Formula & Case & Method & Remark & Bond strength (BDE, 0 K) [eV] \\
\hline
gas-phase dissociation SiH3(OPh) → SiH3 + OPh & - & B2GP-PLYP-D3(BJ)//ωB97X-D3(BJ) & not checked against measurements; spin-contaminated & 4.11 \\
cleavage of the Rh(SiH$_3$)(CO)–CO bond in gas-phase Rh(SiH$_3$)(CO)$_2$ & - & r2SCAN-D4//ωB97X-D3(BJ) & not checked against measurements & 1.72 \\
dissociation of gaseous CdH into Cd and H atoms & - & ωB97M-V//ωB97X-D3(BJ) & not checked against measurements & 0.82 \\
cleavage of the ZrCl$_3$–SiH$_3$O bond in gas-phase ZrCl$_3$(OSiH$_3$) & - & CCSD(T)//ωB97X-D3(BJ) & not checked against measurements & 5.82 \\
the gas-phase dissociation Hf(OEt)2 → Hf(OEt) + OEt & - & ωB97M-V//ωB97X-D3(BJ) & not checked against measurements; a structure keeps a stray imaginary mode & 5.10 \\
gas-phase bond fission of TaO$_2$Cl yielding TaOCl + O & - & B2GP-PLYP-D3(BJ)//ωB97X-D3(BJ) & not checked against measurements; a ground state's spin is unsure; lacks the spin-orbit correction & 7.12 \\
the gas-phase dissociation GaClI → GaCl + I & - & ωB97M-V//ωB97X-D3(BJ) & not checked against measurements & 0.76 \\
cleavage of the HfCl–NH$_2$ bond in gas-phase HfCl(NH$_2$) & - & PBE0-D3(BJ)//ωB97X-D3(BJ) & not checked against measurements; the spin-orbit correction may lower a closed shell slightly too much & 4.52 \\
gas-phase bond fission of FeH(CO)$_4$ yielding Fe(CO)$_4$ + H & - & ωB97M-V//ωB97X-D3(BJ) & not checked against measurements; a ground state's spin is unsure & 2.58 \\
gas-phase bond fission of VCl$_3$I yielding VCl$_3$ + I & - & B2GP-PLYP-D3(BJ)//ωB97X-D3(BJ) & not checked against measurements & 2.17 \\
gas-phase dissociation PH2Ph → PHPh + H & - & PBE0-D3(BJ)//ωB97X-D3(BJ) & not checked against measurements & 3.09 \\
gas-phase dissociation SnHEt → SnEt + H & - & PBE0-D3(BJ)//ωB97X-D3(BJ) & not checked against measurements & 2.51 \\
the gas-phase dissociation Co(O2CH) → Co + O2CH & - & B2GP-PLYP-D3(BJ)//ωB97X-D3(BJ) & not checked against measurements; spin-contaminated; an electronic state is unsure & 3.52 \\
the gas-phase dissociation Pt(OH)2 → Pt(OH) + OH & - & r2SCAN-D4//ωB97X-D3(BJ) & not checked against measurements; a ground state's spin is unsure & 3.69 \\
the gas-phase dissociation Ru(PhEt)(cod) → Ru(PhEt) + cod & PhEt: ethylbenzene, cod: 1,5-cyclooctadiene & PBE0-D3(BJ)//ωB97X-D3(BJ) & not checked against measurements & 3.71 \\
the gas-phase dissociation GeCl3(OH) → GeCl2(OH) + Cl & - & B2GP-PLYP-D3(BJ)//ωB97X-D3(BJ) & not checked against measurements & 3.85 \\
gas-phase bond fission of SnHI yielding SnI + H & - & ωB97M-V//ωB97X-D3(BJ) & not checked against measurements & 2.47 \\
the gas-phase dissociation InH2(NMe3) → InH(NMe3) + H & - & B2GP-PLYP-D3(BJ)//ωB97X-D3(BJ) & not checked against measurements & 1.54 \\
gas-phase bond fission of RuBr$_2$(CO) yielding RuBr(CO) + Br & - & ωB97M-V//ωB97X-D3(BJ) & not checked against measurements; a ground state's spin is unsure & 2.82 \\
gas-phase dissociation BCl3(thf) → BCl3 + THF & thf: tetrahydrofuran & B2GP-PLYP-D3(BJ)//ωB97X-D3(BJ) & not checked against measurements & 0.77 \\
gas-phase bond fission of RuClBr$_3$ yielding RuClBr$_2$ + Br & - & PBE0-D3(BJ)//ωB97X-D3(BJ) & not checked against measurements & 2.02 \\
gas-phase dissociation HfCp(OMe) → HfCp + OCH3 & - & r2SCAN-D4//ωB97X-D3(BJ) & not checked against measurements & 5.15 \\
the gas-phase dissociation CFBrI2 → CFI2 + Br & - & B2GP-PLYP-D3(BJ)//ωB97X-D3(BJ) & not checked against measurements & 2.43 \\
gas-phase dissociation GaMe(NMe2) → GaMe + NMe2 & - & r2SCAN-D4//ωB97X-D3(BJ) & not checked against measurements & 1.58 \\